Simulation summary

Q: What does MACE-MPA-0 (machine-learned potential) give for GeTiO4 in P-421m?
A: The V/N is 10 Å³/atom.

Task: estimate the PBE result for TaNbCo6 in P-6m2 (-2.4% biaxial strain in the (0001) plane).
Answer: calculated bandgap 0.0 eV

Q: What does PBEsol give for Y2TaNbO8 in P2?
A: The V/N is 12 Å³/atom.

Task: estimate the r2SCAN result for Nb6CoCu in Pm-3 (-0.8% uniaxial strain along [001]).
Answer: V/N 16 Å³/atom

Q: What does LDA give for a sheet of AgGaSSe (remark: doubtful)?
A: The WF is 5.9 eV.

Q: What does PBE give for SnSi2 in P3m1 (-2.4% (0001) biaxial strain) (remark: doubtful)?
A: The strain energy is 13.32 meV/atom.

Task: estimate the HSE06@PBE result for rutile stannic oxide in P42/mnm (uniaxial [001] strain of -0.75%).
Answer: calculated minimum direct energy gap 2.400 eV
Measurements on SnO2 (P42/mnm) find a band gap of 3.6 eV (n-type).

Q: What does r2SCAN give for Co4PtGe in P-6m2?
A: The ΔH_f is 0.1 eV/atom.

Task: estimate the PBEsol result for Ta2NbWAl12 in Pmmm.
Answer: longest W bond length in the first coordination shell 2.845 Å

Task: estimate the HSE06 result for Y2ZnO4 in R3m (-4.5% biaxial strain in the (11-20) plane).
Answer: calculated minimum direct energy gap 3.927 eV

Q: What does SevenNet-0 (machine-learned potential) give for cubic antiperovskite Ca3NBi?
A: The lowest optical phonon frequency at Γ (imaginary shown as negative) is 79.35 1/cm.

Q: What does PBEsol give for Ca2FeSbO6 in P21/m (remark: not the ground state)?
A: The magnetic moment per atom is 0.5 μB per atom.

Task: estimate the PBEsol result for ErGa2 in P6/mmm.
Answer: maximum local spin moment 2.485 μB

Task: estimate the PBE result for BaAg2Se2 in I4/mmm.
Answer: ΔH_f -0.9 eV/atom

Q: What does PBE give for In2Bi in P63/mmc (remark: doubtful)?
A: The density of electronic states g(E) within roughly 0.2 eV on either side of the Fermi level is 0.393 states/eV per atom.

Q: What does PBEsol give for Ag2Cu2Al in I4mm (-1.6% (001) biaxial strain)?
A: The calculated bandgap is 0.0 eV.